Computed values

crystal & symmetry & system & functional & remark & result \\
\hline
2H-MoSe$_{2}$ (P63/mmc) with a substitutional Sb_Se density of 6.7×10²⁰ cm⁻³ (2.08% of the Se sublattice) & - & bulk layered crystal, periodic array of neutral dopants, at the undoped r2SCAN+rVV10 lattice, no spin-orbit coupling & HSE06 on r²SCAN+rVV10 geometries & this method missed its lab check; the sampled k-points may miss some valleys & hole optical effective mass (undoped host, same hole concentration, jellium background) 0.884 m_e; unscreened plasma frequency ħω_p (undoped host, same hole density, compensating jellium) 1.02 eV \\
rhodium (100) surface with adsorbed AlF & - & 1.16 nm² cell & harmonic free energies on r²SCAN+rVV10//rev-vdW-DF2 & not checked against measurements; rough, and ignores reactions; a lower bound, as no denser layer was counted & θ$_{eq}$ at 200 °C and 10 Pa AlF 13.8 per nm²; θ$_{eq}$ at 300 °C and 10 Pa AlF 13.8 per nm²; θ$_{eq}$ at 400 °C and 10 Pa AlF 13.8 per nm² \\
zinc-blende GaAs & F$\bar{4}$3m & C-vacancy pair ($\mathrm{C_{As}}$–$\mathrm{V_{As}}$), charge +2, Cs symmetry, local vibrational mode: the highest of 3, mainly a stretch of Ga-C & DFT (r2SCAN) & - & ¹²C→¹³C isotope shift of the harmonic frequency for the defect's C atom -22.9 1/cm \\
bare W(110) & - & ordered monolayer of the phosphonic acid C18H39O3P (R-PO(OH)2 → RPO3H* + ½ H2, R = octadecyl), 3.54 molecules per nm², 1 per cell & optB88-vdW on rev-vdW-DF2 geometries & not checked against measurements; noisy by about 0.05 eV & work function of the bare surface 5.05 eV \\
hydroxylated monoclinic HfO2(-111), with 2.3 terminal OH and 2.3 bridging OH per nm² & - & surface Hf atom (bonded to 6 O, and to N of the adsorbate; 1.8 Å below the adsorbate-free surface's top heavy atom; one of 2 alike) beside the adsorbed product of the step O-Hf(NMe2)3* + O → O-Hf(NMe2)2(NMeCH2)* + OH (earlier: Hf(NMe2)4 binds at O-H and loses NMe2 as HNMe2), coverage 0.76 per nm² & PBEsol ΔSCF on r²SCAN+rVV10 geometries & its lab check passed, but had no case like this; its calibration, in a metal, may not carry over; the product may have lower forms; less sure for a transition metal in a compound & Hf 4f7/2 binding energy (referenced to the vacuum level of the adsorbate-free surface, calibrated to one measured line) 20.86 eV \\
InAlP$_{2}$ & P$\bar{4}$m2 & substitutional Rh on the Al site ($\mathrm{Rh_{Al}}$) & r²SCAN with HSE06 band edges & less sure for a partly filled d or f shell & E(-1/-2) - E$_{VBM}$ 1.95 eV; E$_{CBM}$ - E(-1/-2) 0.32 eV \\
*Al(CH$_{3}$)$_{2}$Cl → *Al(CH$_{3}$)Cl + *CH$_{3}$ on Al$_{3}$Sc(111) (Al/Sc-terminated, Sc precoverage 10.3 nm⁻²) & - & 1.16 nm² cell & rev-vdW-DF2 & the barrier may be too high, as the path starts above the reactants' lowest state & Al–C distance in the transition state, breaking bond 2.48 Å; TS imaginary mode frequency with a frozen slab (absolute value) 133 1/cm; net Bader charge of the adsorbate at the transition state -1.88 e; ΔZPE‡ (forward) -0.06 eV \\
Ni$_{2}$Al$_{3}$ & P$\bar{3}$m1 & unsupported (10$\bar{1}$0) film with a thickness of 1.11 nm, made, 10 atomic layers, both faces Al-terminated, 300 K, current along [1-210], by projection on atomic spheres & DFT (r2SCAN) & - & relative contribution of atomic layer 1 from the top (aluminum) to the ballistic conductance 2.0 %; layer-resolved ballistic conductance fraction (layer 2 from the top, mixed Al–Ni plane) 12.4 %; layer-resolved ballistic conductance fraction (layer 3 from the top, mixed Al–Ni plane) 15.6 %; relative contribution of atomic layer 4 from the top (aluminum) to the ballistic conductance 1.3 %; layer-resolved ballistic conductance fraction (layer 5 from the top, mixed Al–Ni plane) 18.7 % \\
β-Si$_{3}$N$_{4}$ (0001) surface holding 6.0 F atoms and 6.0 NH species per nm² & - & C atom (bonded to 3 H and O; one of 4 alike) of intact adsorbed Hf(OMe)4, coverage 0.67 per nm² & HSE06 ΔSCF on r²SCAN+rVV10 geometries & its lab check passed, but had no case like this; at best metastable, as a reacted form is lower & C 1s binding energy (referenced to the vacuum level of the adsorbate-free surface, calibrated to one measured line) 291.31 eV \\
alpha-Al2O3 & R-3c & Ge on Al's site next to Mg on Al's site, charge +1, spin 1/2, about C1 symmetry, nucleus: O with 4 Al at 1.86 to 1.97 Å, 2.45 Å from the atom with the most spin & PBEsol on HSE06 geometries & HSE06, which gave the structure, may spread the hole too far & isotropic ¹⁷O HFCC -5.48 MHz; axial component of the ¹⁷O hyperfine tensor, (A∥ − A$_{iso}$)/2 -14.2 MHz; ¹⁷O C$_{Q}$ 2.32 MHz; integrated spin magnetization in the atom's Voronoi volume 0.086 electrons \\
layered hexagonal (held flat) ZnO with Na on 4.17% of the cation sites and compensating vacancies on 2.08% of the O sites & - & stress-free, one quasi-random Zn46Na2O47 cell & HSE06 on r²SCAN+rVV10 geometries & this method missed its lab check & theoretical band-gap energy (counting any defect levels) 2.48 eV \\
aqueous [Ta(C4H3O6)(OH)4]²⁻ & - & distorted octahedral, singlet, ligand bound by 1 alcohol O and 1 carboxyl O, protonated at alcohol O; ligand, in any protonation state: L-tartrate & B3LYP-D4/C-PCM with no outer waters & - & oxygen–hydrogen bond length for the most positive hydrogen 0.969 Å; ZPE correction 342.5 kJ mol⁻¹; CN_Ta 6 \\
TaC & Fm$\bar{3}$m & isolated [110] wire in vacuum, 1.04 nm in diameter,, 24 atoms per repeat, as Ta12C12, 300 K, current along the wire & RPBE on rescaled r²SCAN geometries & not checked against measurements & conductance in the ballistic limit 6.07 G₀; Sharvin conductance per unit cross section G$_{Sh}$/A 0.548 ×10¹⁵ S/m²; ballistic conductance per unit area relative to bulk 0.518; ratio of electrical conductivity to that of the bulk for a common constant relaxation time 0.200 \\
Al(CH3CH(CH2)CH3)2(Me-amd) adsorbed on Al-terminated RuAl(100) & - & Me-amd: N,N'-dimethylacetamidinate & rev-vdW-DF2 & this method missed its lab check on binding energies & harmonic-oscillator adsorption free energy at 10 Pa, 200 °C -0.19 eV; harmonic-oscillator adsorption free energy at 10 Pa, 300 °C 0.16 eV \\
the reaction HCO* → CH* + O* on Si-terminated Mo3Si(110) precovered with 17.7 Si per nm² & - & 1.35 nm² cell & RPBE//rev-vdW-DF2 & not checked against measurements; the surface itself rearranges; an adsorbed state may be short-lived; the search may have missed a lower arrangement of the layer & energy change of the surface reaction, each species adsorbed on its own -1.82 eV \\
ZB ZnS containing 8.33% cadmium (cation basis) & - & stress-free, one quasi-random Zn44Cd4S48 cell & DFT (LDA) & not checked against measurements & a-axis length 5.334 Å \\